1. TeSe5 in C2: GGA-PBEsol θD from elastic constants 209.3 K
2. RbCs5O2Br2 in I4/mmm: MACE-MPA-0 (machine-learned potential) θD from elastic constants 155.6 K
3. SnCdCu2 in P-6m2: GGA-PBE θD from elastic constants 167.7 K
4. In4GaAlN6 in Cm: MACE-MPA-0 (machine-learned potential) θD from elastic constants 438.9 K
5. HfZrGeSiO8 in I-4: MACE-MPA-0 (machine-learned potential) θD from elastic constants 564.7 K
6. Zn3SeTe2 in P3m1: GGA-PBEsol θD from elastic constants 236.1 K
7. KRbSr2Cl6 in Cmmm: GGA-PBE θD from elastic constants 196.2 K
8. Ga3NPAs in Cm: MACE-MPA-0 (machine-learned potential) θD from elastic constants 341.1 K
9. MoHfCN in P3m1: GGA-PBE θD from elastic constants 572.2 K
10. GaIn4As2Sb3 in Cm: SevenNet-0+D3(BJ) (machine-learned potential) θD from elastic constants 166.0 K
11. Hg6ZnMgSeSTe6 in R3m: MACE-MPA-0 (machine-learned potential) θD from elastic constants 152.5 K
12. GaInZnTe4 in I-4: SevenNet-l3i5 (machine-learned potential) θD from elastic constants 172.4 K
13. CaMgRb2F6 in Fm-3m: PET-MAD-S 1.6+D3(BJ) (machine-learned potential) θD from elastic constants 407.9 K
14. MgZnSi2O6 in C2/c: MACE-MPA-0 (machine-learned potential) θD from elastic constants 608.0 K
15. SnBi2K2S6 in P-31m: LDA θD from elastic constants 221.3 K
16. Mg6SiSnGe in Imm2: PBE+D3(BJ) θD from elastic constants 441.2 K
17. GaAlIn2O6 in R3: MACE-MPA-0+D3(BJ) (machine-learned potential) θD from elastic constants 512.1 K
18. BiPb2Sb3O6S6 in P1: GGA-PBEsol θD from elastic constants 246.1 K
19. Zn3Hg2PbSe6 in Cm: PET-MAD-S 1.6 (machine-learned potential) θD from elastic constants 142.5 K
20. CdAsP in I212121: r²SCAN θD from elastic constants 256.9 K
21. Na2SnBi5 in I4/mmm: MACE-MPA-0 (machine-learned potential) θD from elastic constants 131.9 K
22. magnesium silicon arsenide in P3m1: GGA-PBEsol θD from elastic constants 206.4 K
23. GaAl4As5 in Imm2: PET-OMat-S (machine-learned potential) θD from elastic constants 368.6 K
24. TiGe3As4O2 in P1: MACE-MPA-0 (machine-learned potential) θD from elastic constants 215.8 K
25. Al4As3PO16 in I-4: MACE-MPA-0+D3(BJ) (machine-learned potential) θD from elastic constants 341.9 K
26. magnesium metasilicate in C2/m: MACE-MPA-0 (machine-learned potential) θD from elastic constants 637.5 K; vs measured: MgSiO3 (enstatite, Pbca): Debye temperature 731 K (298 K, from elastic constants, from room-temperature elastic moduli)
27. NaLiTaNbO6 in R3: SevenNet-0 (machine-learned potential) θD from elastic constants 434.2 K
28. Mg4ZnO5 in Immm: GGA-PBE θD from elastic constants 774.0 K
29. SiGe3 in P-4m2: Tersoff (force field) θD from elastic constants 412.9 K
30. TiSc2SiO7 in Cm: GGA-PBE θD from elastic constants 593.7 K
31. L12 PtPd3: PET-OMAD-S (machine-learned potential) θD from elastic constants 257.0 K
32. InAlP2 in P-4m2: WC θD from elastic constants 374.3 K